Computed values

rhombohedral Sb₈Se₉ in R-3m, rhombohedral
functional: rev-vdW-DF2
remark: without LO-TO splitting
maximum zone-center phonon frequency (no LO-TO splitting): 197 cm⁻¹

tetragonal Nb₃MnFe₂ in P4/mmm, tetragonal
functional: GGA-PBEsol
remark: without LO-TO splitting
maximum zone-center phonon frequency (no LO-TO splitting): 251 cm⁻¹

tetragonal Pb₂TaO₄ in I4/mmm, tetragonal
functional: GGA-PBEsol
remark: without LO-TO splitting
maximum zone-center phonon frequency (no LO-TO splitting): 572 cm⁻¹

monoclinic C₅H₁₀N₂O₆ in P2₁, monoclinic, at a pressure of 6 GPa
functional: r2SCAN+D3(BJ)
remark: without LO-TO splitting
maximum zone-center phonon frequency (no LO-TO splitting): 3666 cm⁻¹

orthorhombic C₅H₃Br₂N in Fmm2, orthorhombic
functional: rVV10
remark: without LO-TO splitting
maximum zone-center phonon frequency (no LO-TO splitting): 3133 cm⁻¹

CaPtSn in P213
functional: PET-OMat-S (machine-learned potential)
remark: without LO-TO splitting
maximum zone-center phonon frequency (no LO-TO splitting): 183 cm⁻¹

tetragonal DyIrInGa₄ in P4/mmm, tetragonal
functional: SevenNet-l3i5 (machine-learned potential)
remark: without LO-TO splitting
maximum zone-center phonon frequency (no LO-TO splitting): 209 cm⁻¹

rhombohedral RuGaO₃ in R-3, rhombohedral
functional: SevenNet-0 (machine-learned potential)
remark: without LO-TO splitting
maximum zone-center phonon frequency (no LO-TO splitting): 619 cm⁻¹

In2AgSb in P4/mmm
functional: GGA-PBEsol
remark: without LO-TO splitting
maximum zone-center phonon frequency (no LO-TO splitting): 117 cm⁻¹

rhombohedral CaZnSeTe in R3m, rhombohedral
functional: r2SCAN meta-GGA
remark: without LO-TO splitting
maximum zone-center phonon frequency (no LO-TO splitting): 249 cm⁻¹

tetragonal AgAlSiSe₄ in I-4, tetragonal
functional: SevenNet-0 (machine-learned potential)
remark: without LO-TO splitting
maximum zone-center phonon frequency (no LO-TO splitting): 371 cm⁻¹

orthorhombic TiTa₂NiSi₄ in Pmm2, orthorhombic
functional: r2SCAN meta-GGA
remark: doubtful: it relaxed to a cell whose proportions differ from the given one's by over 8%; without LO-TO splitting
maximum zone-center phonon frequency (no LO-TO splitting): 417 cm⁻¹